Compound & Case & Functional & Remark & Fermi level above the amorphous Al$_2$O$_3$ VBM at which charge states 0 and -2 have equal formation energy [eV] \\
\hline
O vacancy in the vicinity of the a-SiO$_2$/a-Al$_2$O$_3$ interface & 2.6 Å from interface 1 in a-Al$_2$O$_3$, coordinated by 3 Al & HISS & one site in one model; the glass itself may hold the carrier; not converged with the cell's size; the same calculation in HSE06 missed its lab check & 6.33 \\